Simulation summary

1. Zn2GeTiP4 [I-4]: SevenNet-0 (machine-learned potential) minimum optical phonon frequency ω_min at the Γ point (imaginary modes negative) 65.49 cm⁻¹
2. C10H10F6IN2P [C2/m], -1.5% biaxial strain in the (100) plane: rVV10 theoretical smallest valence-to-conduction band gap at the same k-point 3.406 eV
3. UOsGa5 [P4/mmm], +3% biaxial strain in the (100) plane: HSE06 theoretical bandgap energy 0.00 eV
4. CaLaAuCu [F-43m]: r2SCAN DOS within ~0.2 eV of EF 0.677 states/eV per atom, average band velocity magnitude at EF 4.850 10⁵ m/s, modulus of rigidity (Hill average) 23.30 GPa, E_Hill 62.10 GPa, c11 91.88 GPa, c12 46.75 GPa
5. Y2ZnSi [P4/mmm]: HSE06 (remark: doubtful) DOS within ~0.2 eV of EF 0.303 states/eV per atom
6. La2CoNiCu2Si4 [P4mm], +1.5% biaxial strain in the (110) plane: r2SCAN unit-cell edge length a 4.121 angstrom, cell length c 9.853 angstrom, density 6.304 g/cc, mean nearest-neighbour (NN) spacing 2.532 angstrom, shortest Cu nearest-neighbour distance 2.458 angstrom, d_max from Cu to its first coordination shell 2.487 angstrom
7. KPbF3 [Pm-3m]: TPSS conduction-band effective mass 0.76 m_e
8. CoNiSi4 [Pmmn], -1.5% biaxial strain in the (100) plane: r2SCAN DOS within ~0.4 eV of EF 0.175 states/eV per atom, E_strained − E_unstrained 6.415 meV atom⁻¹, mean in-plane normal stress in the tension-positive convention -5.620 GPa
9. Mo3Pt3Co2 [Pmm2], +1.5% shear strain between [001] and [100]: rMS-RPBEl theoretical bandgap energy 0.00 eV
10. Sc3Al [Pm-3m]: SCAN atomic volume 21.7 Å³/atom
11. La4Ag3Au [P4/mmm], at 1 GPa: PBEsol DOS within ~0.2 eV of EF 1.074 states/eV per atom
12. LaOsAl4 [Pmma]: r2SCAN d_max from Os to its first coordination shell 2.660 angstrom